{"compound": "spinel Y2MgTe4", "method": "HSE06", "calculated band gap [eV]": 1.32}
{"compound": "Nb2BN(010)", "space_group": "Cmcm, orthorhombic", "method": "r2SCAN", "work function [eV]": 2.85}
{"compound": "NaPd2Tl3", "space_group": "Cmcm, orthorhombic", "method": "r2SCAN", "volume [Å³ per atom]": 22.3}
{"compound": "CsH2PO2", "space_group": "Pnma", "method": "r2SCAN", "highest vibration at Γ, without the longitudinal shift [cm⁻¹]": 2326, "strongest Raman line between 700 and 1400 cm⁻¹ [cm⁻¹]": 1053, "scattering efficiency of the strongest Raman line between 700 and 1400 cm⁻¹ [10⁻⁹ per cm and steradian]": 51.1, "share of the strongest Raman line between 700 and 1400 cm⁻¹ in the spectrum's area [%]": 16, "scattering efficiency of all the Raman lines between 700 and 1400 cm⁻¹, longitudinal ones aside [10⁻⁹ per cm and steradian]": 91.9}
{"compound": "Cd3BeS4", "space_group": "Pmn21", "system": "(100) surface", "method": "r2SCAN+rVV10", "surface energy [J/m²]": 0.58}
{"compound": "Ca2HoTaO6", "space_group": "P2_1/c, monoclinic", "method": "r2SCANh", "remark": "4f levels left out", "calculated least direct gap [eV]": 5.54, "calculated band gap with spin-orbit coupling [eV]": 5.42}
{"compound": "Hf2GeSi", "space_group": "Amm2, orthorhombic", "method": "r2SCAN", "volume [Å³ per atom]": 17.4}
{"compound": "Ga4Sb3As", "space_group": "P-43m, cubic", "experimental value": "GaAs0.25Sb0.75 (alloy, F-43m): band gap 0.68 eV (polycrystal, 300 K, optical)", "method": "HSE06", "calculated band gap [eV]": 0.47}
{"compound": "Ba2CoTeO6", "space_group": "P-3m1, trigonal", "method": "r2SCAN", "density [g/cm³]": 6.66, "cohesive energy [eV/atom]": 4.93}
{"compound": "AgMg2GaS4", "space_group": "Pmn2_1, orthorhombic", "method": "HSE06", "calculated least direct gap [eV]": 3.43}
{"compound": "CaMnGe", "space_group": "P4/nmm, tetragonal", "method": "r2SCAN", "density [g/cm³]": 4.34, "energy above competing phases [meV/atom]": -94, "cohesive energy [eV/atom]": 3.69}
{"compound": "chalcopyrite silver aluminum sulfide", "method": "HSE06+D3", "energy of formation [eV per atom]": -0.88}
{"compound": "La3HfO", "space_group": "Pm-3m, cubic", "method": "r2SCAN+rVV10", "bulk modulus [GPa]": 69}
{"compound": "Ba2CaMoO6", "space_group": "I4/m, tetragonal", "method": "r2SCAN", "energy of formation [eV per atom]": -2.95}
{"compound": "Ag2BeGeO4", "space_group": "I-4, tetragonal", "method": "r2SCAN", "calculated band gap [eV]": 1.02}
{"compound": "HgZnSeS", "space_group": "R3m, rhombohedral", "method": "HSE06", "calculated band gap [eV]": 1.23}
{"compound": "La2GeCl2", "space_group": "P-3m1, trigonal", "system": "temperature: 900, bands: hse06, carriers: electrons, doping: 19", "method": "r2SCAN's bands fitted to HSE06's (with spin-orbit coupling)", "band gap of the bands used, in HSE06 with spin-orbit coupling [eV]": 0.74}
{"compound": "Ag2Si", "space_group": "Fm-3m", "method": "r2SCAN", "bulk modulus [GPa]": 94}
{"compound": "Ca2In3Sn3", "space_group": "R-3m, rhombohedral", "method": "r2SCAN", "energy of formation [eV per atom]": -0.38}
{"compound": "RuPt3", "space_group": "P4/mmm, tetragonal", "method": "r2SCAN", "root-mean-square Fermi velocity [10⁵ m/s]": 4.87, "plasma frequency along a [eV]": 7.42, "plasma frequency along b [eV]": 7.42, "plasma frequency along c [eV]": 5.89}
{"compound": "CaTi3O7", "space_group": "Pnma, orthorhombic", "method": "r2SCAN", "bulk modulus [GPa]": 47}
{"compound": "ThAuAl2", "space_group": "Cmcm, orthorhombic", "method": "r2SCAN", "volume [Å³ per atom]": 20.8}
{"compound": "Fe8Co2Ga(10-1)", "space_group": "C2/m, monoclinic", "method": "r2SCAN", "surface energy [J/m²]": 2.29}
{"compound": "RbGeIO6", "space_group": "P312", "method": "r2SCAN", "density [g/cm³]": 4.48, "energy above competing phases [meV/atom]": 19, "cohesive energy [eV/atom]": 3.70}